Calculated properties

3C-SiC [F-43m], uniaxial [110] strain of +1%
functional: vdW-DF-cx
hole effective mass m<sub>h</sub>* harmonically averaged over directions: 0.503 m0
total energy per atom referenced to zero strain: 1.483 meV atom⁻¹
σ<sub>uniaxial</sub> (tensile > 0): 4.429 GPa
experimental value: unstrained SiC (3C, F-43m): hole mass = 0.45 m_e

ordered Mg<sub>0.4</sub>Zn<sub>0.6</sub>O [R3m], uniaxial [0001] strain of -3%
functional: vdW-DF-cx
hole effective mass m<sub>h</sub>* harmonically averaged over directions: 0.799 m0

Li<sub>3</sub>Sb [Fm-3m], (111) biaxial strain, ε = +1.2%
functional: DFT-PBEsol
hole effective mass m<sub>h</sub>* harmonically averaged over directions: 0.274 m0
total energy per atom referenced to zero strain: 1.348 meV atom⁻¹
average of the two in-plane principal stresses (tension taken as positive): 1.157 GPa

Pb<sub>6</sub>SeTe<sub>5</sub> [P-3m1], uniaxially strained by +2% along [11-20], zero transverse strain
functional: LAK
remark: doubtful
hole effective mass m<sub>h</sub>* harmonically averaged over directions: 0.142 m0

YInGeSiO7 [P1]
functional: DFT-PBE
remark: doubtful
hole effective mass m<sub>h</sub>* harmonically averaged over directions: 2.055 m0

ordered Zr<sub>0.75</sub>Ti<sub>0.25</sub>O<sub>2</sub> [Pmm2]
functional: DFT-PBEsol
hole effective mass m<sub>h</sub>* harmonically averaged over directions: 1.580 m0

BaSrTi2O6 [Fm-3m], -1.5% uniaxial strain along [111]
functional: BLYP
hole effective mass m<sub>h</sub>* harmonically averaged over directions: 1.192 m0

arsenopyrite FeAsS, (100) biaxial strain, ε = -2%
functional: DFT-PBE
remark: doubtful: the k-points may have missed a band edge, or a crossing of bands
hole effective mass m<sub>h</sub>* harmonically averaged over directions: 0.921 m0